Simulation summary

* Li4GeCO6 (C2): HSE06@PBE calculated min. direct gap 6.366 eV